Simulation summary

orthorhombic Ru-Co-Pd-Ni compound RuCoPdNi in Pmmm, orthorhombic by GGA-PBE → lattice constant a 3.538 Å, lattice constant b 3.775 Å, c-axis lattice parameter 3.889 Å, mass density 10.39 g/cm³, average nearest-neighbour interatomic distance 2.587 Å
hexagonal HfN (hafnium nitride) in P6₃/mmc, hexagonal by GGA-PBEsol → lattice constant a 3.130 Å, c-axis lattice parameter 5.403 Å, mass density 13.95 g/cm³, average nearest-neighbour interatomic distance 2.256 Å, shortest Hf–X distance (X in the first shell) 2.256 Å, longest Hf–neighbour distance in the first coordination sphere 2.256 Å; vs experimental value: HfN (Fm-3m): density 14 g/cm³
rhombohedral Sn₂S₃O₁₂ in R3̄, rhombohedral, -3% (0001) biaxial strain by rev-vdW-DF2 → lattice constant a 8.258 Å, c-axis lattice parameter 25.03 Å, mass density 3.542 g/cm³, average nearest-neighbour interatomic distance 1.572 Å, shortest S–X distance (X in the first shell) 1.456 Å, longest S–neighbour distance in the first coordination sphere 1.528 Å
rhombohedral Re₄As₆S₃ in R3m, rhombohedral by GGA-PBEsol → lattice constant a 6.968 Å, c-axis lattice parameter 17.13 Å, mass density 8.926 g/cm³, average nearest-neighbour interatomic distance 2.383 Å, shortest S–X distance (X in the first shell) 2.318 Å, longest S–neighbour distance in the first coordination sphere 2.334 Å